DFT results

## alpha-quartz silicon dioxide, Zr–Sn defect pair (ZrSi–SnSi), charge +1, spin 1/2, about C1 symmetry, nucleus: Zr with 6 O at 1.89 to 2.74 Å, part of the defect, 2.33 Å from the atom with the most spin
PBEsol on HSE06 geometries results
⁹¹Zr quadrupole coupling constant CQ: -68.6 MHz
net unpaired spin inside the atomic Voronoi polyhedron: -0.011 electrons

## ordered Hf₀.₅Zr₀.₅O₂ (Pc), O–Si defect pair (Oᵢ–Si_Hf), polar orthorhombic phase, Hf and Zr in alternate (001) planes, charge -1, spin 1/2, about C1 symmetry, nucleus: Zr with 8 O at 2.10 to 2.39 Å, 2.14 Å from the atom with the most spin
DD-PBE0 on HSE06 geometries results
remark: this charge is never the stable one; the sign means little, as η is near 1
⁹¹Zr quadrupole coupling constant CQ: 37.3 MHz

## baddeleyite (zirconium oxide), Ti–Si defect pair (TiZr–SiZr), charge +1, spin 1/2, about C1 symmetry, nucleus: Zr with 7 O at 2.04 to 2.27 Å, 2.24 Å from the atom with the most spin
r²SCAN on HSE06 geometries results
remark: a lower, rearranged state exists
⁹¹Zr quadrupole coupling constant CQ: 19.0 MHz
net unpaired spin inside the atomic Voronoi polyhedron: -0.004 electrons

## aluminum nitride (AlN), Zr atom occupying an Al lattice site (ZrAl), charge -1, spin 1, about C3v symmetry, nucleus: Zr with 5 N at 2.14 to 2.66 Å, part of the defect and with the most spin
DFT-HSE06 results
remark: not checked against measurements
⁹¹Zr quadrupole coupling constant CQ: -17.6 MHz
asymmetry parameter of the electric-field-gradient (EFG) tensor: 0.00